DFT results

r2SCAN on HSE06 geometries run on rutile SnO2 (space group P42/mnm), Ir on Sn's site, charge +1, spin 1, about D2h symmetry, nucleus: O with 1 Ir at 1.94 Å and 2 Sn at 2.15 Å, 1.94 Å from the atom with the most spin, mean of 2 alike (remark: in a test radical the isotropic part was over 25% off the all-electron value) finished: isotropic hyperfine interaction with the oxygen-17 nucleus = -9.68 MHz, anisotropic ¹⁷O hyperfine coupling constant b (A∥ = a + 2b) = -8.56 MHz
RPBE ΔSCF on r2SCAN+rVV10 geometries run on Ru(0001)-p(2×2)-O (θ = 1/4, hcp sites), C atom (bonded to H and 2 C; one of 4 alike) of intact adsorbed benzotriazole, coverage 0.99 × 10¹⁴ cm⁻² (remark: not checked against measurements) finished: core-level C 1s binding-energy shift (relative to C bonded to H and 2 C in gaseous benzotriazole, a mean over 4 such atoms, after adding the adsorbate-free surface's work function) = -1.54 eV
harmonic transition-state theory on rev-vdW-DF2 run on H2O* → OH* + H* on O-precovered, Si-terminated tetragonal WSi2(112) (14.5 O/nm²), surface cell area 1.24 nm² (remark: this method missed its lab check on clean surfaces' barriers; the surface itself rearranges; the layer rearranges into a higher form than its reference, and a lower one may exist; the layer has a lower arrangement that the search missed; may include a further rebuilding of the surface; only an estimate, as no saddle converged) finished: log10(k1/s⁻¹), forward step, T = 200 °C = -0.3, log10(k1/s⁻¹), forward step, T = 300 °C = 2.1, log10(k1/s⁻¹), forward step, T = 400 °C = 3.8
rev-vdW-DF2 run on reaction C6H6* → cyclo[CCHCHCHCHCH]* + H* on Si-terminated Mo3Si(110) precovered with 17.7 Si per nm², surface cell area 1.35 nm² (remark: this method missed its lab check on clean surfaces' barriers; the surface itself rearranges; the layer rearranges into a lower form than its reference; the search may have missed a lower arrangement of the layer) finished: reverse activation energy relative to the separately adsorbed products = 1.19 eV
rev-vdW-DF2 run on (111) face of bare aluminum, ordered monolayer of the carboxylic acid C13H10O2 (R-COOH → RCOO* + ½ H2, R = biphenyl-4-yl), 4.84 molecules per square nanometre, with 2 in the computational cell (remark: this kind of calculation missed its lab check) finished: monolayer thickness (top atom of the uncoated surface to top atom of the molecules, excluding H) = 11.1 Å
DFT-r2SCAN run on Al2O3 (space group R-3c, rhombohedral), cleavage fracture on a (01-12) plane decorated with Ca_Al substitutional defects, corundum-type structure, 2.05 Ca per nm² or 1 per 2 primitive cells of the plane, neutral cell, cut between atomic planes 1.35 Å apart, with O outermost on both sides finished: maximum atomic moment m_max at a rigid cleavage opening of 2.2 Å = 0.32 μ_B, maximum atomic moment m_max in the large-separation limit of rigid cleavage = 0.31 μ_B
PBE0-D3(BJ)/SMD//B3LYP-D4 with no outer waters run on aqueous conversion of [Pb(H2PO4)2(H2O)3] (roughly square pyramidal, singlet, ligand bound by 2 phosphoryl O, protonated at phosphoryl O ×4) to [Pb(H2PO4)2(H2O)] (trigonal pyramidal, singlet, ligand bound by 2 phosphoryl O, protonated at phosphoryl O ×4), balanced by liquid water; ligand, in any protonation state: phosphate (remark: not checked against measurements) finished: standard Gibbs free energy change at 25 °C = -9.1 kJ/mol
rev-vdW-DF2//r2SCAN+rVV10 run on Si0.5Ge0.5(100)-2×1 with one Cl saturating the dangling bond of each dimer atom, etch step (*Ge)GeCl3 + H(g) → *Ge• + GeHCl3(g) (H• breaking the last Ge-Ge back bond; once the site has reacted with 2 Cl2), at a site with one Ge that starts bonded to Cl at 2.17, Cl at 2.17, Cl at 2.19 and Ge at 2.57 Å, whose 2.57 Å bond breaks, 1.22 nm² cell (remark: not checked against measurements; includes the strain of a crowded layer; one random arrangement of the alloy) finished: adsorption energy E_ads before reaction (negative = exothermic) = -0.06 eV
DFT (LDA) run on Y/P co-doped tetragonal Hf0.5Zr0.5O2 (P42/nmc) with 3.12% Y and 3.12% P on the cation sites, σ = 0, single SQS configuration, Hf15Zr15YPO64 (remark: not checked against measurements) finished: average high-frequency dielectric constant ε∞ = 5.30
BEEF-vdW on rev-vdW-DF2 geometries run on bare monoclinic ZrO2(-111), ordered monolayer of the thiol C6H5F9S (R-SH → RS* + H*, R = 1H,1H,2H,2H-perfluorohexyl, H* on a surface anion) (remark: not checked against measurements; a small difference, which magnifies errors; at one density or more, protons moved, so the layer isn't quite the equation's product) finished: differential reaction energy per molecule from 2.25 to 3.38 molecules/nm² (negative = favorable) = -1.0 eV
r2SCAN-D4/SMD//B3LYP-D4 with no outer waters and a literature proton hydration energy run on acid–base equilibrium [Co(CH2N5)(H2O)5]²⁺ ⇌ H⁺ + [Co(CH2N5)(OH)(H2O)4]⁺ in aqueous medium, ligand, in any protonation state: 5-aminotetrazolate (remark: the same calculation in ωB97M-V/SMD missed its lab check; the method's mean absolute error on like measurements is 4.0 log units; a ligand is largely a radical, so the oxidation state is only formal; a structure keeps a stray imaginary mode) finished: dissociation constant (pKa, 25 °C) = -3.5
DFT-HSE06 run on an O vacancy with added S near the interface of amorphous SiO2 on amorphous InGaZnO4, 3.3 Å into the amorphous InGaZnO4 from interface 1 (remark: one site in one model; one charge is only metastable; the glass itself may hold the carrier; this method missed its lab check) finished: thermodynamic transition level ε(+2/+1) relative to the valence band maximum of amorphous InGaZnO4 = 2.74 eV